Computed values

Q: What does DFT (PBEsol) give for PdNi2Al3 intermetallic (space group P4/mmm)?
A: The calculated band gap Eg is 0.00 eV.